Computed values

Compound & Symmetry & Theory & Shear modulus [GPa] & Young modulus [GPa] \\
\hline
Eu3PbO & #221 & r2SCAN & 39 & 93 \\
TiMo4 & #87 & r2SCAN & 93 & 247 \\
Cr8ZrMo7F48 & R-3 & r2SCAN+U & 29 & 65 \\
LaAu7Al5 & #44 & r2SCAN & 34 & 94 \\
Ti2WO6 & #162 & r2SCAN+U & 117 & 301 \\
AlZr7N8 & Fm-3m & r2SCAN & 150 & 379 \\
Er2FeCo2 & #64 & r2SCAN & 28 & 77 \\
AgMg7V8O16 & P-1 & r2SCAN & 106 & 266 \\
Co3Al2Si & #123 & r2SCAN & 115 & 290 \\
B20 RhSi & P213 & r2SCAN & 95 & 253 \\
MoZn & Fd-3m & r2SCAN & 78 & 200 \\
CaLaAlO4 & #107 & r2SCAN & 90 & 230 \\
Bi2Ge3S6 & R3m & r2SCAN+rVV10 & 19 & 47 \\
Au2CdBi & P-6m2 & r2SCAN & 19 & 52 \\
La4Ga3Ge & #25 & r2SCAN & 31 & 79 \\
YWB4 & #71 & r2SCAN & 199 & 468 \\
orthorhombic Cu2MnGeSe4 & - & r2SCAN & 24 & 64 \\
LiSrCa2 & #99 & r2SCAN & 8 & 20 \\